Computed values

crystal & symmetry & case & functional & mean surface energy [J/m²] & mean tensile surface stress averaged over directions [N/m] \\
\hline
Sr2InGa2 & C2/m, No. 12 & (001) facet, outermost layer Sr, subsurface In and, on the other side, outermost layer SrGa, subsurface SrGa & r2SCAN meta-GGA & 0.65 & 0.2 \\
ZrVGe & I4/mmm, No. 139 & (103) facet, outermost layer V, subsurface Ge and, on the other side, outermost layer Ge, subsurface Zr & r2SCAN meta-GGA & 2.37 & 1.7 \\
Al8Si & I4/mmm & (100) surface, ending in 3 Al over 3 Al and, on the other side, ending in Al2Si over 3 Al & r2SCAN meta-GGA & 0.99 & 0.8 \\
GdNiZn & P-62m, No. 189 & (0001) facet, outermost layer Ni2Zn3, subsurface Gd3Ni and, on the other side, outermost layer Gd3Ni, subsurface Ni2Zn3 & r2SCAN meta-GGA & 1.39 & 0.9 \\
Mg3W2Al18 & Fd-3m & (110) surface, ending in Mg2WAl3 (out of Mg2WAl4) over 3 Al and, on the other side, ending in Al (out of Mg2WAl4) over 3 Al & r2SCAN meta-GGA & 1.27 & 1.8 \\
skutterudite PrFe4Sb12 & - & (110) facet, outermost layer Sb, subsurface 2 Sb and, on the other side, outermost layer 2 Sb, subsurface Fe2Sb2 & r2SCAN meta-GGA & 0.81 & 0.1 \\
D022 VNi3 & I4/mmm, No. 139 & (001) facet, outermost layer 2 Ni, subsurface VNi and, on the other side, outermost layer VNi, subsurface 2 Ni & r2SCAN meta-GGA & 2.88 & 2.5 \\
CaYAu2Ga4 & Amm2 & (001) surface, ending in Y over 2 Ga and, on the other side, ending in Ca over 2 Ga & r2SCAN meta-GGA & 1.01 & 0.9 \\
Ce3BeCrS7 & P63, No. 173 & (10-11) facet, outermost layer S, subsurface Be, half a layer of S, S and Ce and, on the other side, outermost layer S, subsurface half a layer of S and Cr & r2SCAN meta-GGA & 0.59 & 0.6 \\
YCo3P2 & Pmmn, No. 59 & (010) facet, outermost layer YCo3P2, subsurface Co and, on the other side, outermost layer Co, subsurface P & r2SCAN meta-GGA & 1.91 & 0.9 \\
delta-MoN & P63mc, No. 186 & (10-10) facet, outermost layer 2 N, subsurface Mo and, on the other side, outermost layer 2 N, subsurface 2 Mo & r2SCAN meta-GGA & 2.30 & -1.3 \\
L12 TiPt3 & Pm-3m, No. 221 & (100) facet, outermost layer TiPt, subsurface 2 Pt and, on the other side, outermost layer 2 Pt, subsurface TiPt & r2SCAN meta-GGA & 2.34 & 3.2 \\
LuNi4Au & F-43m, No. 216 & (110) facet, outermost layer 2 Ni, subsurface LuNi2Au and, on the other side, outermost layer LuNi2Au, subsurface 2 Ni & r2SCAN meta-GGA & 1.99 & 1.7 \\
ordered SnTe0.5Se1.5 & Pm, No. 6 & (20-1) facet, outermost layer Se, subsurface Sn and Se and, on the other side, outermost layer Se, subsurface Sn and Te & r2SCAN+rVV10 & 0.27 & 0.3 \\
Nb4SnC2P & P-6m2, No. 187 & (10-11) facet, outermost layer Nb, subsurface C and, on the other side, outermost layer P, subsurface Nb and C & r2SCAN meta-GGA & 1.91 & 2.6 \\
La3Cu2Sn2 & Immm, No. 71 & (101) facet, outermost layer La, subsurface La and Sn and, on the other side, outermost layer La, subsurface Sn & r2SCAN meta-GGA & 1.05 & 0.7 \\
Ti5Ga4 & P63/mcm, No. 193 & (10-11) facet, outermost layer Ga, subsurface Ti and Ga and, on the other side, outermost layer Ti, subsurface Ga & r2SCAN meta-GGA & 1.78 & 1.9 \\
CuPt-ordered InAs0.5P0.5 & - & (01-18) facet, outermost layer In2AsP, subsurface In2AsP & r2SCAN+rVV10 & 0.76 & 0.5 \\
Cr3Al4 & I4/mmm & (103) surface, ending in Al over Al and, on the other side, ending in Al over Cr & r2SCAN meta-GGA & 1.91 & 0.9 \\
La2Fe2O7 & Fd-3m, No. 227 & (111) facet, outermost layer 3 O, subsurface LaFe3 and, on the other side, outermost layer 3 O, subsurface O and La3Fe & r2SCAN meta-GGA & 0.54 & 3.3 \\
Cu3Co(PO4)4 & Pm, No. 6 & (010) facet, outermost layer 1.5 O (out of 2 O), subsurface CuCoP2O4 and, on the other side, outermost layer 0.5 O (out of 2 O), subsurface 2 O, Cu2P2O4, 2 O, 2 O and CuCoP2O4 & r2SCAN meta-GGA & 0.50 & 0.9 \\
Ti5B6 & Cmmm, No. 65 & (021) facet, outermost layer Ti, subsurface Ti, Ti and B and, on the other side, outermost layer Ti, subsurface Ti and B & r2SCAN meta-GGA & 3.83 & 1.4 \\
YAgSi & P-62m & (11-21) surface, ending in AgSi over Y and, on the other side, ending in 2 Si over 2 Y & r2SCAN meta-GGA & 1.28 & 1.0 \\
Cu4Ti7S16 & R3m, No. 160 & (0001) facet, outermost layer half a layer of Cu, subsurface Cu, 4 S, 3 Ti, 4 S and Cu and, on the other side, outermost layer half a layer of Cu, subsurface Cu, 4 S, 3 Ti, 4 S and Ti & r2SCAN meta-GGA & 0.34 & -1.1 \\